PBEsol predicts that Zn at the Al position in trigonal In2GaAlP4 (#156) (on 1 of 4 sublattice sites) has a substitutional energy of 1.18 eV.
r2SCAN gives O at the N position (next to 6 Zr) in cubic HfZr3N4 (#221) (on 1 of 32 sublattice sites) (remark: doubtful) a substitutional energy of -1.56 eV.
SevenNet-0 (machine-learned potential) gives Si at the As position in tetragonal Li2Mg3As2S (#123) (on 1 of 8 sublattice sites) a substitutional energy of 1.59 eV.
PET-OMat-S+D3(BJ) (machine-learned potential) gives I at the S position in trigonal Sn3SSe5 (#156) (on 1 of 4 sublattice sites) a substitutional energy of -0.03 eV.
PET-OMAD-S (machine-learned potential) gives W at the Hf position in rhombohedral Hf2CN (#166) (on 1 of 14 sublattice sites) a substitutional energy of 2.97 eV.
AM05 gives Cs at the Rb position in vacancy-ordered double perovskite Rb2TeBr6 (#225) (on 1 of 8 sublattice sites) a substitutional energy of -0.32 eV.
PBEsol gives Si substituting for N (site 3 of 8) in Ga3V3N8 (Pm) (1 in 16) a substitutional energy of 1.58 eV.
SevenNet-l3i5 (machine-learned potential) predicts that Pb substituting for Al in NbRu2Al (Fm-3m) (1 in 8) has a substitutional energy of 3.40 eV.
PET-OMAD-S (machine-learned potential) predicts that Ti at the Nb position in rhombohedral HfNbC2 (#166) (on 1 of 7 sublattice sites) has a substitutional energy of -0.48 eV.
r2SCAN predicts that I substituting for Te in HgTe (P3221) (1 in 12) has a substitutional energy of 0.19 eV.
SevenNet-l3i5 (machine-learned potential) gives Ge at the Al position in tetragonal ScGa2AlN4 (#111) (on 1 of 4 sublattice sites) a substitutional energy of 2.68 eV.
r2SCAN predicts that vanadium at the Mo position in hexagonal MoCrC2 (#194) (on 1 of 8 sublattice sites) (remark: doubtful: it includes the strain energy of another functional's geometry) has a substitutional energy of -0.54 eV.